Simulation summary

Within r²SCAN+rVV10, a slab model of the antipolar orthorhombic Pbca Hf$_{0.5}$Zr$_{0.5}$O$_2$ (001) surface (free-standing, 6 cation layers) (indices for lattice parameters 10.0, 5.2 and 5.1 Å, cation planes alternately Hf and Zr, ε$_{biaxial}$ = -3%, pristine surfaces) (remark: the same calculation in HSE06 missed its lab check; the k-mesh can miss a band edge) is found to have an ionisation energy (from the bulk band edge, mean of both faces) of 7.19 eV.
a freestanding HfO$_2$ membrane with (001) faces and 6 cation layers, derived from the tetragonal P42/nmc polymorph (indexed with a = 3.6 Å, b = 3.6 Å, c = 5.2 Å, coverage of 1 HCl per 25 Å² on each surface) was studied in r²SCAN+rVV10 (remark: not checked against measurements; the film left that phase as it relaxed, and what it became depends on the search; sensitive to the arrangement of H; the k-mesh can miss a band edge), where its ionisation energy (face with the higher vacuum level) equals 7.91 eV, its ionisation energy (face with the lower vacuum level) equals 7.68 eV, its electron affinity (face with the higher vacuum level) equals 3.81 eV, its electron affinity (face with the lower vacuum level) equals 3.58 eV and its calculated band gap (counting any surface states) equals 4.10 eV.
a Pca2_1 ZrO$_2$ (101) slab in vacuum (8 cation layers) (polar axis along c, under +3% biaxial strain, clean surfaces) was studied in r²SCAN+rVV10 (remark: the same calculation in HSE06 missed its lab check; it may have no barrier to the lower form; only metastable; the k-mesh can miss a band edge), where its ionisation energy (from the bulk band edge, polarization's positive face) equals 5.86 eV and its ionisation energy (from the bulk band edge, polarization's negative face) equals 6.75 eV.